Calculated properties

- aqueous-phase hydrolysis of the Si-N linkage by H3O⁺ in the Si(NH2)3-N(CH3)SiH3 cluster representing SiCN, 3 additional H2O treated explicitly, etchant at 1 mol dm⁻³, associative route as a second alternative to the lowest found: PBE0-D3(BJ)/SMD//B3LYP-D4 (remark: this method missed its lab check; ωB97M-V's Si-N barriers are far below those from measured etch rates) Gibbs free energy of activation ΔG‡ at 25 °C for the greatest climb from the reactants or any previously reached minimum 64.0 kJ/mol
- H2O2-induced oxidation in water of the Si–Ge linkage in a SiH(GeH3)(SiH3)–GeH3 cluster representing SiGe, alternative to the lowest reaction path found, via single-step oxidation, 3 extra explicit waters, c(etchant) = 1 mol/L: r²SCAN-D4/SMD//B3LYP-D4 (remark: this method missed its lab check; ωB97M-V's barriers for Ge and SiGe are far above those from measured etch rates) Gibbs free energy of activation ΔG‡ at 25 °C for the greatest climb from the reactants or any previously reached minimum 90.5 kJ/mol
- aqueous cleavage of the Sn-O bond of Sn(OH)3-OSn(OH)2CH3 (a cluster model of a tin-oxo resist) by F⁻, explicit solvation by 3 further H2O, 1 mol dm⁻³ etchant, mechanism in which the metal first coordinates the new ligand: PBE0-D3(BJ)/SMD//B3LYP-D4 (remark: this method missed its lab check; the metal has fewer neighbors than in many solids, so may react far more easily than its film; the metal may hold too few waters; ωB97M-V's barriers on metals are below measured ones; forms with a further bridge, which can be much lower, were left out) Gibbs free energy of activation ΔG‡ at 25 °C for the greatest climb from the reactants or any previously reached minimum 38.3 kJ/mol, decadic logarithm of the Eyring–Polanyi rate per bond in s⁻¹ at 25 °C with etchant at 1 mol dm⁻³ 6.1
- wet-etch reaction in which HF in water breaks the Si-Si bond of silicon modeled as a SiH2(OH)-SiH2OH cluster, associative pathway, 3 additional explicit waters, etchant concentration 1 mol/L: PBE0-D3(BJ)/SMD//B3LYP-D4 (remark: this method missed its lab check) Gibbs free energy of activation ΔG‡ at 25 °C for the greatest climb from the reactants or any previously reached minimum 74.8 kJ/mol, decadic logarithm of the Eyring–Polanyi rate per bond in s⁻¹ at 25 °C with etchant at 1 mol dm⁻³ -0.3